Calculated properties

When Cl on O's site in monoclinic ZrO2 (space group P21/c) (charge -1, on the O site with 3 Zr at 2.05 to 2.16 Å, atom: Cl with 4 Zr at 2.44 to 3.18 Å and 9 O at 2.64 to 3.10 Å, part of the defect) is calculated with DFT-r2SCAN, the Bader charge of Cl (ground state) is -0.70 e.